DFT results

monoclinic Cs2UO2Cl4 [C2/m], under biaxial strain of +2.25% in the (001) plane, other dimensions fixed by HSE => calculated minimum direct energy gap 4.214 eV
tetragonal Ba3SrTi4O10 [I4/mmm] by HSE => magnetization M 0.0 μB per atom
NiAuCu2In8 [I4/mmm] by PET-OMat-S (machine-learned potential) => bulk modulus 59 GPa
orthorhombic Cd2AsN3 [Cmc21] by MACE-MPA-0 (machine-learned potential) => volume per atom 15 Å3/atom